DFT results

Q: What does rev-vdW-DF2//r2SCAN+rVV10 give for the reaction Ru(tmm)(CO)3 → Ru(tmm)(CO)2* + CO (Ru(tmm)(CO)3 = tricarbonyl(trimethylenemethane)ruthenium) at a full inhibitor layer of 3-hexyne (bound by hexyne + H* → C6H11*; 3.1 per nm²) on O-covered TiN(111) (1 ML O in the sites the next N layer would occupy), 1/3 of the O carrying H (1.62 nm² cell) (remark: not checked against measurements; from a constrained structure, not a true saddle)?
A: The transition-state energy referenced to the reactants at infinite separation is 5.67 eV, the ΔE‡ (from the adsorbed state) is 6.01 eV and the change in transition-state energy due to the inhibitor (inhibited − uninhibited, most favorable site on each) is 4.47 eV.

Task: estimate the ωB97M-V//r2SCAN+rVV10 result for the reaction Hf(NMe2)4 → HfC8H24N4(H)* (in which the surface's O-H bond parts, with what it took from the surface in brackets; Hf(NMe2)4 = tetrakis(dimethylamido)hafnium) at a full inhibitor layer of pinacolborane (bound by HBpin + H* → BC6H12O2* + H2; 3.3 per nm²) on a-HfO2 slab with 6.7 surface OH per nm² (1.19 nm² cell) (remark: not checked against measurements; a higher saddle may lie on the way; one patch of a glass that a learned potential made).
Answer: transition-state energy referenced to the reactants at infinite separation 2.05 eV and ΔE‡ (from the adsorbed state) 2.82 eV

Q: What does rev-vdW-DF2//r2SCAN+rVV10 give for the reaction Ru(EtCp)2 → C14H17Ru* + H* (by C-H scission, on the surface's metal atoms; Ru(EtCp)2 = bis(ethylcyclopentadienyl)ruthenium) at a full inhibitor layer of aniline (bound by aniline → C6H6N* + ½ H2; 4.0 per nm²), less one molecule per cell, on ruthenium (0001) surface with an ordered (2×2) oxygen adlayer in hcp hollows at 1/4 monolayer coverage (1.76 nm² cell) (remark: not checked against measurements)?
A: The transition-state energy referenced to the reactants at infinite separation is 0.51 eV, the ΔE‡ (from the adsorbed state) is 1.16 eV, the change in transition-state energy due to the inhibitor (inhibited − uninhibited, most favorable site on each) is 1.32 eV and the E(adsorbed products) − E(separated reactants) is 0.26 eV.

Q: What does optB88-vdW//r2SCAN+rVV10 give for the reaction Hf(NMe2)4 → Hf(NMe2)3* + NMe2* (Hf(NMe2)4 = tetrakis(dimethylamido)hafnium) at a full inhibitor layer of butylphosphonic acid (bound by BuPO3H2 → PC4H10O3* + ½ H2; 5.4 per nm²) on bare cobalt(0001) (1.47 nm² cell) (remark: not checked against measurements; a surface atom is drawn up, over an unknown barrier; the top may be a constrained point on the way into the layer)?
A: The transition-state energy referenced to the reactants at infinite separation is 4.22 eV.

Task: estimate the r2SCAN+rVV10 result for the reaction [C4H9S]* + HfCl4 → Cl* + [C4H9S]HfCl3 at a full inhibitor layer of butanethiol (bound by BuSH → C4H9S* + ½ H2; 5.0 per nm²) on Mo(110) with a (2×1) overlayer of 0.5 ML O in threefold hollow sites (1.82 nm² cell) (remark: not checked against measurements; from a constrained structure, not a true saddle; the products lie above the transition state; the top may be a constrained point on the way into the layer).
Answer: transition-state energy referenced to the reactants at infinite separation 0.70 eV

Task: estimate the r2SCAN+rVV10 result for the reaction Ru(acac)2(CO)2 → Ru(acac)(CO)2* + acac* (Ru(acac)2(CO)2 = bis(acetylacetonato)dicarbonylruthenium) on bare Cu(111) (1.48 nm² cell) (remark: this method missed its lab check on barriers; a higher saddle may lie on the way).
Answer: transition-state energy referenced to the reactants at infinite separation -1.72 eV

Q: What does HSE06-D3(BJ)//r2SCAN+rVV10 give for the reaction O-[C6H11]* + Ru(EtCp)2 → O-Ru(EtCp)* + [C6H11]EtCp (Ru(EtCp)2 = bis(ethylcyclopentadienyl)ruthenium) at a full inhibitor layer of 3-hexyne (bound by hexyne + H* → C6H11*; 2.8 per nm²) on model native oxide of Cu: Cu2O(100), bridging OH coverage 5.6 per nm² (1.43 nm² cell) (remark: not checked against measurements; from a constrained structure, not a true saddle)?
A: The transition-state energy referenced to the reactants at infinite separation is 5.02 eV and the ΔE‡ (from the adsorbed state) is 5.77 eV.

Task: estimate the r2SCAN+rVV10 result for the reaction [C6H5N]H* + Hf(NMe2)4 → [C6H5N]Hf(NMe2)3* + HNMe2 (Hf(NMe2)4 = tetrakis(dimethylamido)hafnium) at a full inhibitor layer of aniline (bound by aniline → C6H6N* + H*; 3.6 per nm²) on bare CoSi2(111), ending in a Si-Co-Si trilayer (1.10 nm² cell) (remark: not checked against measurements; from a constrained structure, not a true saddle).
Answer: transition-state energy referenced to the reactants at infinite separation 4.63 eV and ΔE‡ (from the adsorbed state) 5.39 eV

Q: What does rev-vdW-DF2//r2SCAN+rVV10 give for the reaction Ta(NMe2)5 → Ta(NMe2)4* + NMe2* (Ta(NMe2)5 = pentakis(dimethylamido)tantalum) at a full inhibitor layer of acetic acid (bound by AcOH → C2H3O2* + ½ H2; 5.2 per nm²), less one molecule per cell, on bare cubic TaN(100), distorted (1.54 nm² cell) (remark: not checked against measurements; from a constrained structure, not a true saddle; its electronic state is in doubt; the ideal slab's distortion is peculiar to this cell)?
A: The transition-state energy referenced to the reactants at infinite separation is 0.98 eV, the ΔE‡ (from the adsorbed state) is 1.90 eV and the change in transition-state energy due to the inhibitor (inhibited − uninhibited, most favorable site on each) is 2.99 eV.

Q: What does ωB97M-V//r2SCAN+rVV10 give for the reaction [C6H5O]* + Ru(EtCp)2 → EtCp* + [C6H5O]Ru(EtCp) (Ru(EtCp)2 = bis(ethylcyclopentadienyl)ruthenium) at a full inhibitor layer of phenol (bound by phenol → C6H5O* + H*; 1.7 per nm²), less one molecule per cell, on non-crystalline Si3N4 with 4.3 surface NH2 and 4.3 surface NH per square nanometer (1.16 nm² cell) (remark: not checked against measurements; from a constrained structure, not a true saddle; its edge-sharing tetrahedra may be unusually reactive; one patch of a glass that a learned potential made; the slab has a lower form)?
A: The transition-state energy referenced to the reactants at infinite separation is 4.46 eV and the ΔE‡ (from the adsorbed state) is 5.82 eV.

Q: What does rev-vdW-DF2//r2SCAN+rVV10 give for the reaction O-H* + Mo(NtBu)2(NMe2)2 → O-Mo(NtBu)(NHtBu)(NMe2)2* (Mo(NtBu)2(NMe2)2 = bis(tert-butylimido)bis(dimethylamido)molybdenum) on disordered RuO2 layer on Ru(0001), with 3.8 OH per nm² (a model of ruthenium's native oxide) (1.57 nm² cell) (remark: r2SCAN+rVV10 missed its lab check on barriers; a structure isn't fully relaxed; its electronic state is in doubt; one patch of a glass that a learned potential made)?
A: The transition-state energy referenced to the reactants at infinite separation is -1.87 eV.

Task: estimate the rev-vdW-DF2//r2SCAN+rVV10 result for the reaction MoF6 → MoF5* + F* at a full inhibitor layer of butylphosphonic acid (bound by BuPO3H2 → PC4H10O3* + ½ H2; 5.4 per nm²) on bare tungsten(110) (1.48 nm² cell) (remark: not checked against measurements; from a constrained structure, not a true saddle; the inhibitors move aside, over an unknown barrier; the top may be a constrained point on the way into the layer).
Answer: transition-state energy referenced to the reactants at infinite separation 0.42 eV and change in transition-state energy due to the inhibitor (inhibited − uninhibited, most favorable site on each) 3.03 eV